C16H22N10O10 (P-1, No. 2)
functional: r2SCAN+rVV10
hole mass (along a): 20 m_e

TlCuPaS3 (Cmcm, No. 63)
functional: r²SCAN
hole mass (along a): 16 m_e

LaScTcO6 (C2, No. 5)
functional: r²SCAN
hole mass (at 13° from [10−1]): 7.8 m_e
hole mass (along b): 15 m_e
hole mass (at 28° from [101]): 18 m_e

C14H17N3O4S (P-1, No. 2)
functional: r2SCAN+rVV10
hole mass (at 17° from b): 3.0 m_e
hole mass (at 12° from [011]): 12 m_e

Y3Ag4AlS8 (C2/m, No. 12)
functional: r2SCAN+rVV10
hole mass (at 12° from the normal to the bc plane): 0.59 m_e
hole mass (at 12° from c): 0.87 m_e
hole mass (along b): 1.1 m_e

LiGaSnO4 (Imma, No. 74)
functional: r²SCAN
hole mass (along b): 0.66 m_e

K3VSi2O7 (Cmcm, No. 63)
functional: r2SCAN+U
hole mass (along a): 4.7 m_e
hole mass (along b): 14 m_e
hole mass (along c): 24 m_e

Ba3Ge2B6O16 (P-1, No. 2)
functional: r²SCAN
hole mass (at 28° from the normal to the ab plane): 3.8 m_e
hole mass (at 12° from the normal to the ac plane): 12 m_e
hole mass (at 19° from a): 28 m_e

C20H14N2O8 (P-1, No. 2)
functional: r2SCAN+rVV10
hole mass (at 20° from the normal to the ab plane): 6.6 m_e
hole mass (at 17° from [1−10]): 23 m_e

CaAlCmO4 (I4mm, No. 107)
functional: r²SCAN
hole mass (in the ab plane): 2.1 m_e
hole mass (along c): 3.4 m_e

AlTaVO6 (P4_2nm, No. 102)
functional: r2SCAN+U
hole mass (in the ab plane): 6.6 m_e
hole mass (along c): 5.1 m_e

CuCrHfSe4 (Imma, No. 74)
functional: r²SCAN
hole mass (along a): 0.33 m_e
hole mass (along c): 0.61 m_e
hole mass (along b): 0.90 m_e

CuSeO3·2H2O (P212121)
functional: r²SCAN
hole mass (along c): 5.8 m_e
hole mass (along a): 35 m_e
hole mass (along b): 45 m_e

C4H14Cl2N2Pd (P21/c)
functional: r2SCAN+rVV10
hole mass (at 17° from c): 27 m_e

MnTiWO6 (P-31c)
functional: r2SCAN+U
hole mass (in the ab plane): 2.9 m_e
hole mass (along c): 7.5 m_e

C15H13NO2 (P-1)
functional: r2SCAN+rVV10
hole mass (at 24° from [111]): 2.8 m_e
hole mass (at 21° from [1−1−1]): 4.5 m_e

Na2LiCdCl5 (Cmc2_1, No. 36)
functional: r²SCAN
hole mass (along b): 1.1 m_e
hole mass (along a): 3.2 m_e
hole mass (along c): 4.1 m_e

KTl4F5 (I4/m, No. 87)
functional: r²SCAN
hole mass (in the ab plane): 1.6 m_e
hole mass (along c): 1.1 m_e

Li5TiP3 (C2/c, No. 15)
functional: r²SCAN
hole mass (along b): 0.75 m_e
hole mass (at 2° from c): 0.93 m_e
hole mass (at 2° from the normal to the bc plane): 3.3 m_e

Sr3As2O (Pbam)
functional: r2SCAN+rVV10
hole mass (along b): 0.36 m_e
hole mass (along a): 0.71 m_e
hole mass (along c): 2.9 m_e

BaTaNbS6 (P3)
functional: r2SCAN+rVV10
hole mass (in the ab plane): 1.1 m_e
hole mass (along c): 2.6 m_e

K6SI2Cl2 (C2/m, No. 12)
functional: r2SCAN+rVV10
hole mass (at 5° from c): 20 m_e

Ba3Sb2P (P-62m)
functional: r2SCAN+rVV10
hole mass (in the ab plane): 1.2 m_e
hole mass (along c): 0.46 m_e

TlScTe2 (R-3m, No. 166)
functional: r2SCAN+rVV10
hole mass (in the ab plane): 0.28 m_e
hole mass (along c): 0.12 m_e

NaTl2NpS4 (P2/m, No. 10)
functional: r2SCAN+rVV10
hole mass (at 7° from the normal to the ab plane): 0.35 m_e
hole mass (along b): 1.3 m_e
hole mass (at 7° from a): 3.0 m_e

RbBa2AcF8 (I-4m2)
functional: r²SCAN
hole mass (in the ab plane): 12 m_e
hole mass (along c): 26 m_e

ordered Ba0.75Ca0.25Te (P2/c, No. 13)
functional: r2SCAN+rVV10
hole mass (along b): 0.63 m_e
hole mass (at 9° from [101]): 0.64 m_e
hole mass (at 9° from [10−1]): 0.75 m_e

Rb2OsO2F4 (C2/m, No. 12)
functional: r²SCAN
hole mass (along b): 5.5 m_e

RbCd3Br7 (C2/m, No. 12)
functional: r2SCAN+rVV10
hole mass (along b): 0.79 m_e
hole mass (at 9° from [101]): 1.3 m_e
hole mass (at 23° from the normal to the ab plane): 4.7 m_e

CuCrP2S6 (P21/c)
functional: r2SCAN+rVV10
hole mass (along b): 1.2 m_e
hole mass (along a): 2.0 m_e
hole mass (normal to the ab plane): 33 m_e

RbPdPSe4 (I4/mcm)
functional: r2SCAN+rVV10
hole mass (in the ab plane): 2.6 m_e
hole mass (along c): 1.3 m_e

MnSiPO (Pmc2_1, No. 26)
functional: r²SCAN
hole mass (along a): 0.38 m_e
hole mass (along c): 4.1 m_e
hole mass (along b): 4.5 m_e